Task: estimate the r²SCAN with spin–orbit coupling result for Mo5Bi14O36 (space group C2).
Answer: hole-band spin splitting 1 meV and spin splitting Δ_CB 18 meV